tetragonal Al5RuMn4 (P4/m); r2SCAN; largest atomic moment: 3.20 μB; magnetisation: 0.00 T; size of the spin polarisation at Fermi level: 0.00 %; lead of parallel spins over the best other order: -15 meV per magnetic atom
tetragonal InSc8Se4 (I4/m); r2SCAN; volume: 22.6 Å³/atom